Task: estimate the r²SCAN on r²SCAN+rVV10 geometries result for the reaction Si-O + NH3 → Si-NH2 + H-O of one molecule with one Si-O bond in borosilicate glass with an atomic ratio B:Si = 4:15 (modeled as Si30B8O72) (at one 1.63 Å bond picked for a low transition state and for a low product, with the attacked Si bonded to 4 O, and the leaving O to 1 B and 1 Si at an angle of 137° to the bond) (remark: not checked against measurements; the glass is a bond-switching model).
Answer: encounter complex energy relative to the infinitely separated molecule and glass -0.04 eV

Task: estimate the rev-vdW-DF2 on r²SCAN+rVV10 geometries result for the reaction Ge-S + H2S → Ge-SH + H-S of one molecule with one Ge-S bond in amorphous GeS2 (at one 2.14 Å bond picked for a low transition state, with the attacked Ge bonded to 3 S, and the leaving S to 2 Ge at an angle of 100° to the bond) (remark: not checked against measurements; a learned potential made the glass).
Answer: encounter complex energy relative to the infinitely separated molecule and glass -1.01 eV

Q: What does rev-vdW-DF2 on r²SCAN+rVV10 geometries give for the reaction Ge-Se + HBr → Ge-Br + H-Se of one molecule with one Ge-Se bond in amorphous GeSe2 (at one 2.44 Å bond picked for a low product, with the attacked Ge bonded to 2 Se, and the leaving Se to 2 Ge at an angle of 94° to the bond) (remark: not checked against measurements; a learned potential made the glass)?
A: The encounter complex energy relative to the infinitely separated molecule and glass is -0.13 eV.

Task: estimate the rev-vdW-DF2 on r²SCAN+rVV10 geometries result for the reaction Si-N + HBr → Si-Br + H-N of one molecule with one Si-N bond in hydrogenated silicon-rich silicon nitride (SRN, a-SiN:H, H atomic fraction 13%) represented by Si52N56H16 (at one 1.74 Å bond picked for a low transition state and for a low product, with the attacked Si bonded to 2 N and 2 Si, and the leaving N to 1 H and 2 Si at angles of 113° and 138° to the bond) (remark: not checked against measurements; the glass is a bond-switching model).
Answer: encounter complex energy relative to the infinitely separated molecule and glass -0.31 eV

Task: estimate the rev-vdW-DF2 on r²SCAN+rVV10 geometries result for the reaction Si-H + HCl → Si-Cl + H2 of one molecule with one Si-H bond in a-SiCN:H (21 at.% H, Si46N32C26H28) (scission of one typical 1.49 Å bond, first shell of attacked Si: 1 H + 1 N + 2 C, of departing H: 1 Si) (remark: not checked against measurements; the glass is a bond-switching model; other bonds change too; this glass's gap and easiest reactions may be those of defects).
Answer: encounter complex energy relative to the infinitely separated molecule and glass 0.65 eV

Task: estimate the rev-vdW-DF2 on r²SCAN+rVV10 geometries result for the reaction Si-N + HBr → Si-Br + H-N of one molecule with one Si-N bond in non-crystalline Si4O5N2 (single 1.62 Å bond picked for low TS energy, attacked Si 4-fold coordinated by N, leaving N 2-fold coordinated by Si, bond angle at that N 142°) (remark: not checked against measurements; a learned potential made the glass).
Answer: encounter complex energy relative to the infinitely separated molecule and glass -0.39 eV

Q: What does PBE0-D3(BJ) on r²SCAN+rVV10 geometries give for the reaction Si-O + H2 → Si-H + H-O of one molecule with one Si-O bond in non-crystalline SiO2 of normal mass density from a bond-switching simulation (one typical bond, r = 1.62 Å, θ(Si–O–Si) = 127°, nearest neighbors of attacked Si: 4 O, of leaving O: 2 Si) (remark: not checked against measurements; the glass is a bond-switching model)?
A: The encounter complex energy relative to the infinitely separated molecule and glass is -0.03 eV.

Task: estimate the rev-vdW-DF2 on r²SCAN+rVV10 geometries result for the reaction Si-O + H2S → Si-SH + H-O of one molecule with one Si-O bond in phosphorus-doped oxide (PSG) with 1 P per 8 Si (Si32P4O74 cell) (single 1.63 Å bond picked for low TS energy, attacked Si 4-fold coordinated by O, leaving O 2-fold coordinated by Si, bond angle at that O 127°) (remark: not checked against measurements; the glass is a bond-switching model).
Answer: encounter complex energy relative to the infinitely separated molecule and glass -0.26 eV

Q: What does r²SCAN+rVV10 give for the reaction Si-O + HF → Si-F + H-O of one molecule with one Si-O bond in amorphous Y2Si2O7 (at one 1.57 Å bond picked for a low transition state, with the attacked Si bonded to 4 O, and the leaving O to 1 Si and 2 Y at angles of 125° and 140° to the bond) (remark: not checked against measurements; a learned potential made the glass; other bonds change too; the search is unsure in glasses with a metal)?
A: The encounter complex energy relative to the infinitely separated molecule and glass is -0.28 eV.

Q: What does PBE0-D3(BJ) on r²SCAN+rVV10 geometries give for the reaction Ca-O + NH3 → Ca-NH2 + H-O of one molecule with one Ca-O bond in non-crystalline CaMgSi2O6 (d(Ca–O) = 2.31 Å, site selected for a low-lying TS and product, Ca attacked (6 O neighbours), O leaving (1 Si + 2 Ca, at 108° and 132° to the bond)) (remark: not checked against measurements; a learned potential made the glass; other bonds change too; the search is unsure in glasses with a metal)?
A: The encounter complex energy relative to the infinitely separated molecule and glass is -0.51 eV.

Q: What does PBE0-D3(BJ) on r²SCAN+rVV10 geometries give for the reaction Si-O + H2S → Si-SH + H-O of one molecule with one Si-O bond in fluorosilicate glass (SiOF) with 7% F (modelled as Si36F8O68) (at one 1.62 Å bond picked as typical, with the attacked Si bonded to 4 O, and the leaving O to 2 Si at an angle of 142° to the bond) (remark: not checked against measurements; the glass is a bond-switching model)?
A: The encounter complex energy relative to the infinitely separated molecule and glass is -0.47 eV.